DFT results

At the transition-state theory on r2SCAN+rVV10 level, tetrakis(dimethylamido)hafnium adsorbed on a full inhibitor layer of trichloro(propyl)silane (bound by Si(nPr)Cl3 → SiC3H7Cl* + 2 Cl*; 1.3 per nm²) on pristine Ru(0001) (in-plane cell area 1.57 nm², pressure of the gas 10 Pa) (remark: not checked against measurements; the inhibitors move aside, over an unknown barrier; with estimated vibrations) shows a log10 of the equilibrium fractional coverage by the intact molecule, ignoring reactions (250 °C) of -1.1.

According to DD-r2SCAN, a copper atom occupying an aluminum lattice site (Cu$_{\mathrm{Al}}$) in alpha-aluminum oxide (#167) (charge-state-specific ground-state geometry) (remark: not checked against measurements) has a transition level above valence band (-1/-2) of 6.65 eV, a pressure coefficient of the transition level's height above the valence band (-1/-2) of 26 meV/GPa and a pressure coefficient of the transition level's depth below the conduction band (-1/-2) of 25 meV/GPa.

According to harmonic transition-state theory on r2SCAN+rVV10//rev-vdW-DF2, the reaction Mo(CH2CHCH2)Cp(CO)2* + H* → MoCp(CO)2* + CH3CHCH2* on Mo(321) (remark: the same calculation in rev-vdW-DF2 missed its lab check on barriers; the saddle is only one stage's, and another may be higher; a lower path, on which other bonds change too, may exist; the barrier may be far too high, as the path may not begin at the reactant's lowest pose; DFT didn't follow the whole path) has a log10 of the forward rate constant in s⁻¹ (200 °C, per site at unit coverages) of -11.0, a log10 of the forward rate constant in s⁻¹ (300 °C, per site at unit coverages) of -6.7, a log10 of the forward rate constant in s⁻¹ (400 °C, per site at unit coverages) of -3.6 and a log10 of the backward rate constant in s⁻¹ (300 °C, per site at unit coverages) of -9.2.

At the r2SCAN meta-GGA level, an O atom (bonded to 2 Ga and 1 Zn at 1.81 to 2.02 Å) in amorphous Ga-Zn-O with Ga:Zn = 1:1 (pristine, quenched model 1) (remark: such values missed their lab check; a learned potential made the glass) shows a quadrupole coupling C_Q of ¹⁷O of 4.98 MHz and a field-gradient asymmetry η of 0.71.

At the LDA on rescaled PBEsol geometries level, the (1 1 -1) surface of MoSi2 (C11b structure, unreconstructed, vicinal to (110), lowest-energy edge termination in PBEsol at midway chemical potentials, whose least coordinated atom is Si with 5 neighbours, with 1 more Si atom per period than the crystal and its terraces would have) (remark: not checked against measurements) shows a surface energy (chemical potentials midway between the pure elements' limits) of 2.46 J/m2.

At the RPBE on r2SCAN geometries level, Mn on Ti's site at the I2 stacking fault on (0001) in Ti (P63/mmc) (remark: not checked against measurements) shows a segregation energy (on the site nearest the fault plane, negative if bound) of -0.062 eV and a segregation energy (on the lowest site near the fault, negative if bound) of -0.087 eV.

At the scalar-relativistic Hartree-Fock level, the Mg–Pb pair (neutral atoms, isolated) (lowest state found, E(AB) − E(A) − E(B)) (remark: not checked against measurements; lacks spin-orbit coupling, which matters here) shows an interaction energy (1.6 Å apart) of 13.63 eV, an interaction energy (1.8 Å apart) of 6.775 eV, an interaction energy (2 Å apart) of 3.119 eV, an interaction energy (2.2 Å apart) of 1.172 eV, an interaction energy (2.4 Å apart) of 0.181 eV and an interaction energy (2.6 Å apart) of -0.273 eV.

According to r2SCAN+rVV10, a 5-layer stack of BN in Ab Bc Ca Ac Ba stacking (anion positions in capital letters, lowest atomic plane first) (remark: not checked against measurements) has an interlayer binding energy (per interface) of 21.46 meV/Å², an electrostatic potential step (vacuum above minus below) of 124.1 mV and an out-of-plane 2D polarization (positive upward) of 1.099 pC/m.